DFT-PBEsol gives antisite mixing between the sublattices of tetragonal Al3Ti (I4/mmm, #139) (D022 structure, Bragg-Williams order parameter 0.00 (1 = perfect order, 0 = random), initialized ferromagnetically) (remark: a cell changed shape, which a film might not allow; relaxed without spin) an electronic density of states at the Fermi energy, N(EF) of 0.65 states/(eV atom) and an E − E_perfect per atom of 0.212 eV per atom.
DD-PBE0 on HSE06 geometries gives the (La_{Zr} + Ti_{Hf}) complex in HfZrO4 (Pc, #7) (spin-1/2 center of approximate C1 symmetry in the -2 charge state, polar o-phase, Hf and Zr ordered on alternate (001) planes) a total spin-up minus spin-down population of the Hf atoms of 0.01 electrons, a total spin-up minus spin-down population of the La atoms of 0.00 electrons, a total spin-up minus spin-down population of the O atoms of 0.08 electrons, a total spin-up minus spin-down population of the Ti atoms of 0.89 electrons and a total spin-up minus spin-down population of the Zr atoms of 0.01 electrons.
HSE06-D3(BJ)//r2SCAN+rVV10 gives the reaction O-H* + Ge(OEt)4 → O-Ge(OEt)3* + EtOH (first ligand exchange) on hydroxylated α-Al2O3(0001), with 15.3 bridging OH per nm² (1.37 nm² cell) a calculated thin-slab Eg including surface states prior to reaction of 5.60 eV, an ε_HOMO of the starting slab relative to the vacuum level of -6.36 eV, a slab ε_LUMO referenced to the vacuum level (before reaction) of -0.76 eV, a calculated HOMO–LUMO gap of the thin slab after reaction (including surface states, any gaseous by-product removed) of 5.43 eV, a vacuum-aligned highest occupied eigenvalue of the slab in the final state without any gas-phase product of -6.11 eV and a slab LUMO energy relative to vacuum after the reaction step (any gaseous product removed) of -0.68 eV.
DFT (r2SCAN) predicts that Si on Sb's site next to interstitial H in zinc-blende GaSb (F-43m) (charge 0, C3v symmetry, local vibrational mode: the highest of 4, mainly a stretch of Si-H) (remark: rough, as the stretch pulls hard on its neighbours) has a harmonic frequency of 1893 cm^-1, a harmonic frequency calculated in the 64-atom host supercell with one k-point of 1898 cm^-1 and a harmonic vibrational frequency of the deuterated defect (H → D) of 1351 cm^-1.
DD-r2SCAN gives the (Pt_{Si} + Sb_{Si}) complex in diamond cubic Si (Fd-3m, #227) (lowest formation energy configuration for each q) (remark: the spin is unsure) an ε(-/0) − Ev of 0.93 eV, a d(ET − EV)/dp, 0/-1 level of 0 meV/GPa and a d(EC − ET)/dp, 0/-1 level of -17 meV/GPa.
DFT (r2SCAN) gives an O atom (bonded to 3 In and 1 Ga; 2.97 Å from the defect) at an O vacancy holding two H (charge +2; as one H on metal and a hydroxyl; the missing O was bonded to 1 In and 2 Ga; nearest metals Ga at 1.9 Å, In at 2.2 Å, Ga at 2.5 Å, Ga at 2.8 Å and Ga at 3.6 Å) in amorphous In-Ga oxide (In:Ga = 1:2) (remark: such values missed their lab check; a learned potential made the glass) a ¹⁷O NMR quadrupolar coupling parameter C_Q of -1.34 MHz and an EFG asymmetry parameter η of 0.70.
r2SCAN+rVV10 predicts that the etch step CH2F2(g) → CH2F (on 1 S) + F (on 1 Zn) (CH2F2 breaking its C-F bond) on bare ZnS(110) (zinc-blende phase) (1.22 nm² supercell) has a transition-state Bader charge of the reacting Zn atom of 1.08 e, a transition-state Bader charge of the reacting S atom of -0.83 e, a transition-state Bader charge of the reacting C atom of 0.85 e and a transition-state Bader charge of the reacting F atom of -0.70 e.
DFT (r2SCAN) predicts that a Ga atom (bonded to 4 O; 2.32 Å from the defect) at interstitial H (charge -1; as H on metal; nearest metals Ga at 1.6 Å, Ga at 2.3 Å, Ga at 3.0 Å, Ga at 3.1 Å and Ga at 3.2 Å) in amorphous-phase Ga2O3 (remark: such values missed their lab check; a learned potential made the glass; usually not the lowest form at this charge) has a ⁷¹Ga NMR quadrupolar coupling parameter C_Q of -18.1 MHz and an EFG asymmetry parameter η of 0.87.
DD-PBE0 on HSE06 geometries gives Ge on Si's site next to Hf on Si's site in beta-Si3N4 (P63/m) (charge -1, spin 1/2, about C1 symmetry, nucleus: Si with 4 N at 1.65 to 1.75 Å, 3.06 Å from the atom with the most spin) (remark: this charge is never the stable one) a spin-up minus spin-down electron count in the atom's Voronoi cell of 0.014 electrons.
hybrid DFT (HSE06) predicts that the (N_{O} + N_{O}) complex in cubic Y2O3 (charge -1, spin 1/2, about C2 symmetry, nucleus: Y with 1 N at 2.29 Å and 5 O at 2.29 to 2.34 Å, 2.29 Å from the atom with the most spin, mean of 2 alike) (remark: this charge is never the stable one; the isotropic part lacks core polarization) has a ⁸⁹Y principal hyperfine coupling constant (smallest in magnitude) of 2.50 MHz, an intermediate-magnitude principal component of A(⁸⁹Y) of 3.27 MHz and a largest-magnitude principal value of the ⁸⁹Y hyperfine tensor of 3.37 MHz.
HISS gives N-on-O substitutional defect near the amorphous Al2O3/amorphous InGa3Zn2O8 heterointerface (at a depth of 5.2 Å in amorphous Al2O3 from interface 1, 4-fold coordinated by Al) (remark: one site in one model; a metastable level in HSE06; includes a wider rearrangement of the stack; the same calculation in HSE06 missed its lab check) a thermodynamic transition level ε(+3/+2) relative to the valence band maximum of amorphous InGa3Zn2O8 of 2.52 eV and a thermodynamic transition level ε(+2/0) relative to the valence band maximum of amorphous InGa3Zn2O8 of 2.31 eV.
r2SCAN+rVV10//rev-vdW-DF2 predicts that the reaction SiH3CH3* → SiH2CH3* + H* on Si-terminated tetragonal WSi2(112) precovered with 16.9 F per nm² (1.24 nm² cell) (remark: the same calculation in rev-vdW-DF2 missed its lab check on clean surfaces' barriers; the layer has a lower arrangement that the search missed; the surface itself rearranges; counts from the reactant's rearranged layer; the top may be too high, as its layer is in a higher form than the reactant's; may include a further rebuilding of the surface) has a transition-state energy referenced to the vapor-phase reactant of 1.38 eV.
r2SCAN on HSE06 geometries predicts that the (Si_{Hf} + Ti_{Hf}) complex in polar orthorhombic HfO2 (Pca21, #29) (charge +1, spin 1/2, about C1 symmetry, nucleus: Hf with 7 O at 2.08 to 2.25 Å, 3.64 Å from the atom with the most spin) (remark: a lower, rearranged state exists; the electron may be partly the host's own; the isotropic part lacks core polarization) has an isotropic hyperfine coupling constant of ¹⁷⁷Hf of -8.50 MHz and a dipolar ¹⁷⁷Hf hyperfine coupling constant T (A∥ = a_iso + 2T) of 0.18 MHz.
hybrid DFT (HSE06) gives the (O_{N} + V_{N}) complex in c-BN (charge +1, spin 1/2, about Cs symmetry, nucleus: B with 4 N at 1.54 to 1.57 Å, 3.92 Å from the atom with the most spin, mean of 2 alike) (remark: this charge is never the stable one; in a test radical the isotropic part was over 25% off the all-electron value) an isotropic component of the boron-11 hyperfine interaction of 6.66 MHz and a dipolar hyperfine coupling T of ¹¹B (A∥ = a_iso + 2T) of 1.32 MHz.
r2SCAN+rVV10//rev-vdW-DF2 predicts that solid Cr(C4H7)(C5H5)(CO)2 (C4H7 has SMILES C=C([CH2-])C) (molecular solid, P21/c, 4 f.u. per primitive cell) (remark: the same calculation in rev-vdW-DF2 missed its lab check on differences between like compounds; melting and decomposition are ignored) has a log₁₀[p_vap(25 °C)/Pa] of -1.8, a log₁₀[p_vap(50 °C)/Pa] of -0.4, a log₁₀[p_vap(100 °C)/Pa] of 1.7, a log₁₀[p_vap(150 °C)/Pa] of 3.4 and a sublimation point at 1 Torr of 384 K.
CCSD(T)//ωB97X-D3(BJ) predicts that the gas-phase dissociative ionization e⁻ + SeMe(tBu) → Se(tBu)⁺ + CH3 + 2 e⁻ (remark: not checked against measurements) has a 0 K thermochemical limit for the reaction of 11.08 eV.